Simulation summary

PET-MAD-S 1.6 (machine-learned potential) predicts that ordered ZrIn0.5Al0.25Ga0.25 (space group P4/mmm) has a formation energy referenced to the P4/mmm phases of Zr<sub>2</sub>InAl and Zr<sub>2</sub>InGa of 0.494 meV per atom.
r²SCAN-L predicts that Zr8In4Al3Ga (space group I4/mmm) (remark: doubtful: it includes the strain energy of another functional's geometry) has a formation energy referenced to the P4/mmm phases of Zr<sub>2</sub>InAl and Zr<sub>2</sub>InGa of 2.107 meV per atom.